{"formula": "cubic potassium hexachlororhenate", "experiment": "density 3.34 g/cm³, formation enthalpy -1310.4 kJ/mol, or -1.509 eV/atom (298 K)", "xc": "r²SCAN+rVV10", "energy above the hull (EAH) [meV atom⁻¹]": 0.0, "cohesive energy per atom [eV atom⁻¹]": 3.60, "density [g cm⁻³]": 3.44, "spin-orbit-corrected formation energy per atom [eV atom⁻¹]": -1.627}
{"formula": "tetragonal Ba3Ti2S7", "sg": "I4/mmm, #139", "xc": "r²SCAN", "average Ba Bader charge [e]": 1.52, "average Ti Bader charge [e]": 1.88, "average S Bader charge [e]": -1.19}